Simulation summary

FePa$_{2}$O$_{6}$ [P4$_{2}$/mnm]
functional: r2SCAN+U
remark: the magnetic order is undecided
maximum magnetic moment on an individual atom: 3.53 μ_B
saturation magnetization: 0.00 T
ferromagnetic stabilization energy relative to the lowest competing magnetic order: 0.0 meV per magnetic atom

NaBH4 [P42/nmc]
functional: HSE06
calculated lowest direct bandgap: 7.67 eV
mass density: 1.14 g/cm³
experiment: NaBH4 (Fm-3m): density = 1.08 g/cm³